First-principles data

- InMe3 adsorbed on hydroxylated monoclinic HfO2(001), with 7.6 bridging OH per nm², non-dissociative adsorption, θ = 0.95 nm⁻²: r2SCAN+rVV10 net QTAIM charge of the adsorbate -0.03 e, adsorption-induced change in vacuum level, ΔE<sub>vac</sub> 0.19 eV
- CH<sub>2</sub>_S defect in free-standing single-layer 2H-WS<sub>2</sub>: r2SCAN+rVV10 (remark: a lower bound, as the guest's own compounds aren't counted; not checked against measurements) formation energy in the neutral charge state in the W-rich limit, with C referenced to graphite and H to gas-phase H<sub>2</sub> 0.81 eV, formation energy in the neutral charge state in the S-rich limit, with C referenced to graphite and H to gas-phase H<sub>2</sub> 2.08 eV
- h-BN-like AlN with 8.33% B substitution on the cation sublattice, layers constrained to be planar, wz (0001) in-plane lattice, ε<sub>∥</sub> = -1%, 1 SQS, Al<sub>44</sub>B<sub>4</sub>N<sub>48</sub>: LDA (remark: not checked against measurements) total energy relative to the wurtzite-structure film 451.2 meV per formula unit
- α-quartz SiO<sub>2</sub> (P3<sub>2</sub>21), carbon dopant on an oxygen site, charge -1, spin 1/2, about C1 symmetry, nucleus: Si with 3 O at 1.64 to 1.65 Å and 1 C at 1.74 Å, 1.74 Å from the atom with the most spin: DD-PBE0 on HSE06 geometries site spin magnetisation (Voronoi-cell integration) 0.041 electrons
- solid molybdenum formation via MoF<sub>5</sub>(g) + 5/3 NH<sub>3</sub>(g) → Mo(s) + 5/6 N<sub>2</sub>(g) + 5 HF(g): rev-vdW-DF2 (remark: this method missed its lab check, putting depositions too far uphill) reaction energy (electronic) 2.03 eV, thermodynamic driving force as ΔG of reaction at 200 °C, each gas at 1 bar -0.03 eV, thermodynamic driving force as ΔG of reaction at 300 °C, each gas at 1 bar -0.41 eV, thermodynamic driving force as ΔG of reaction at 400 °C, each gas at 1 bar -0.81 eV
- a stack of amorphous SiO2 between TiN(001) electrodes with 1.7 more O per nm², interface 1: r²SCAN (remark: one small model of the interface; the same calculation in HSE06 failed its lab check) Φ<sub>Bn</sub> = E<sub>C</sub>(oxide) − E<sub>F</sub>(metal) 2.47 eV
- gas-phase dissociation Zr(OtBu)3 → Zr(OtBu)2 + OtBu: B2GP-PLYP-D3(BJ)//ωB97X-D3(BJ) (remark: not checked against measurements) dissociation energy at 0 K 5.45 eV
- H-passivated Si(100)-(2×1), each dimer atom bonded to one H, reaction Si-H* + MoO2Cl2 → Si-Cl* + MoHO2Cl (ligand's swap with surface hydrogen), surface supercell of 1.18 nm²: transition-state theory on rev-vdW-DF2//r2SCAN+rVV10 (remark: not checked against measurements) log10 of the surface reaction rate constant in s⁻¹, starting from the adsorbed state, at 300 °C 4.1, log10 of the surface reaction rate constant in s⁻¹, starting from the adsorbed state, at 400 °C 5.3
- coherent epitaxial W layer on clean c-TaN(100): rev-vdW-DF2 (remark: the same calculation in r2SCAN+rVV10 missed its lab check on wetting; depends on the slab's thickness, as the crystal is unstable; a soft, vacancy-free slab, unlike the real crystal; the slab's layers can slide, which moves energies by 0.2 eV) energy per atom to add ML 1, referenced to strain-free bulk metal (negative if wetting) 1.71 eV, first-monolayer wetting energy per unit area relative to the bulk metal (negative = wetting) 2.85 J/m^2, average energy per atom to desorb the whole first monolayer as free atoms 7.02 eV
- aqueous cleavage of the Sn-O bond of Sn(OH)3-OGa(OH)2(H2O) (a cluster model of an oxide of In, Ga, Zn or Sn, such as IGZO or ITO) by acid hydrolysis with H3O⁺, 3 additional explicit water molecules, 1 M etchant, hydrolysis: ωB97M-V/SMD//B3LYP-D4 (remark: this method missed its lab check; includes the metal's uptake of water; the metal may hold too few waters; forms with a further bridge, which can be much lower, were left out) ΔE<sub>elec</sub> of the reactant complex vs. separated reactants -152.5 kJ mol⁻¹, electronic energy of the transition state relative to the separated reactants (Sn-O breaks and H transfer) -103.5 kJ/mol, relative electronic energy of the product complex (separated reactants set to zero) -136.2 kJ mol⁻¹
- HNMe2 adsorbed on GaN(0001), with NH2 on three in four of the top Ga atoms and NH3 on the rest, non-dissociative adsorption, θ = 0.95 nm⁻²: ωB97M-V//r2SCAN+rVV10 (remark: not checked against measurements; the slab has an unscreened polarization field) ΔE<sub>ads</sub> (negative means binding) -0.52 eV
- W (Im-3m), (112)[-1-11] shear with a fixed superimposed hydrostatic pressure of 4 GPa, other stresses relaxed to their hydrostatic values, stress and strain in excess of the hydrostatic preload: RPBE τ<sub>true</sub>(γ = 1.4%) 2.18 GPa, τ<sub>true</sub>(γ = 3.5%) 5.35 GPa, τ<sub>true</sub>(γ = 7%) 10.1 GPa, τ<sub>true</sub>(γ = 10.5%) 13.9 GPa, τ<sub>true</sub>(γ = 14%) 16.5 GPa, τ<sub>true</sub>(γ = 17.5%) 17.4 GPa